With HSE06 hybrid DFT, we obtain for RhCu₂In (#123) (remark: without LO-TO splitting) an ω_max(Γ) of 219 cm-1.
Calculations on Cu₃BiSe₄ (#12) with HSE06 hybrid DFT yield an average volume per atom of 20.8 Å³ per atom.
Calculations on Li₅CuO₄ (#12) with TASK (remark: doubtful) yield a hole effective mass (harmonic mean over directions) of 3.183 m_e.
Calculations on PdCoO₂ delafossite (under uniaxial strain of +0.75% in the [11̄00] direction) with DFT-LDA yield a density of states N(E) averaged over approximately E_F ± 0.2 eV of 0.169 states/eV per atom and a mean Fermi velocity ⟨v_F⟩ of 5.104 10⁵ m/s.
With HSE06 hybrid DFT, we obtain for WFe₃Si₂ (#123) (under uniaxial strain of +1.5% in the [100] direction) a density of states N(E) averaged over approximately E_F ± 0.2 eV of 0.262 states/eV per atom, a total energy per atom referenced to zero strain of 3.217 meV atom⁻¹ and a uniaxial stress σ (positive in tension) of 6.665 GPa.
Calculations on MgScPtAu (#216) with r2SCAN meta-GGA yield a c44 of 54.84 GPa, a Hill-averaged Poisson ratio of 0.355, a speed of sound (longitudinal, polycrystalline) of 4.005 km s⁻¹, an aggregate shear-wave velocity V_S of 1.899 km s⁻¹ and a θ_D from the mean sound velocity of 245.0 K.
Calculations on MoP (#187) ((112̄0)-plane biaxial strain: +2%) with OFR2 yield a density of states N(E) averaged over approximately E_F ± 0.2 eV of 0.404 states/eV per atom, a mean Fermi velocity ⟨v_F⟩ of 5.990 10⁵ m/s, a ħω_p (directional average) of 5.342 eV, a ρ_0λ averaged over transport directions of 11.41 10⁻¹⁶ Ω m², a total energy per atom referenced to zero strain of 15.71 meV atom⁻¹ and an average in-plane stress (tensile positive) of 9.002 GPa.
Calculations on PtCl₃I (#12) ((001)-plane biaxial strain: -2.4%) with PET-MAD-S 1.6+D3(BJ) (machine-learned potential) (remark: without LO-TO splitting) yield an ω_max(Γ) of 328 cm-1.
Calculations on TaNbMo₂ (#225) with SevenNet-l3i5 (machine-learned potential) (remark: without LO-TO splitting) yield an ω_max(Γ) of 157 cm-1.
Calculations on VSn₂S₅Se (#156) with rVV10 yield a formation enthalpy of -0.56 eV per atom.
With GGA-PBEsol, we obtain for Cd₄Zn₂Se₃STe₂ (#5) a K_0 of 53 GPa.
Calculations on Mg₄SeTe₃ (#31) with SCAN+rVV10 yield a formation enthalpy of -1.08 eV per atom.
Calculations on Ti₂Nb₂CN₃ (#38) with GGA-PBEsol yield a density of states N(E) averaged over approximately E_F ± 0.2 eV of 0.726 states/eV per atom, a polycrystalline shear modulus in the Voigt-Reuss-Hill approximation of 159.7 GPa, a Hill Young's modulus E_H of 403.7 GPa, a Hill-averaged Poisson ratio of 0.264, a speed of sound (longitudinal, polycrystalline) of 8.584 km s⁻¹ and an aggregate shear-wave velocity V_S of 4.861 km s⁻¹.
Calculations on K₃Sc₂AlSb₃H₃ (#146) with PET-MAD-S 1.6+D3(BJ) (machine-learned potential) yield a polycrystalline shear modulus in the Voigt-Reuss-Hill approximation of 11.91 GPa, a Hill Young's modulus E_H of 30.05 GPa, a c11 of 59.55 GPa, a c12 of 29.35 GPa, a c13 of 15.23 GPa and a c33 of 14.02 GPa.
Calculations on GaAlB₂P₄ (#38) ((001)-plane biaxial strain: -3%) with revM06 yield a computed minimum direct energy gap of 2.760 eV, a total energy per atom referenced to zero strain of 21.84 meV atom⁻¹ and an average in-plane stress (tensile positive) of -7.798 GPa.
With GGA-PBEsol, we obtain for Ti₂Si₃C₅ (#156) (remark: doubtful) a static ε_r of 18.1.